{"compound": "WMoRuPt", "space_group": "Pmmm", "method": "GGA-PBEsol", "ΔH_f [eV per atom]": -0.20}
{"compound": "Cs2Na2ZrS3Se", "space_group": "No. 1", "method": "GGA-PBEsol", "ΔH_f [eV per atom]": -1.33}